With DFT (PBEsol), we obtain for randomly placed Ge atoms on Al sites in Al (Fm-3m) (5.8 per 100 lattice sites) a typical distance from Ge to the nearest Ge of 3.65 Å, a typical distance from Ge to the nearest Al of 2.81 Å and a typical distance from Al to the nearest Al of 2.83 Å.